We ran DFT-PBEsol on monoclinic C8PbSi7 [Pm, No. 6] and found that its incompressibility is 202 GPa.
When hexagonal BO3PSr3 [P63/mmc, No. 194] (on the lattice of Ba3BPO3) is calculated with SevenNet-0 (machine-learned potential), the incompressibility is 30 GPa.